We ran r²SCAN on the (115) surface of Al$_2$GaAg$_8$ (#11) and found that its work function is 4.47 eV.